r2SCAN+rVV10 run on CdZnGe2As4 [I-42m] finished: net magnetization = 0.00 Bohr magnetons per atom
r²SCAN run on wurtzite InN, nonmagnetic calculation finished: density = 6.86 g/cc, cohesion energy = 3.69 eV atom⁻¹ [observed: InN (P63mc): cohesive energy 3.86 eV per atom (heats of formation); InN (hexagonal, P63mc): density 6.89 g/cm³]
rev-vdW-DF2 run on S [P21212] finished: net magnetization = 0.00 Bohr magnetons per atom
r²SCAN run on LiCa4AuSi2 [I4/mcm], (101) surface finished: surface energy per unit area = 0.76 J m⁻²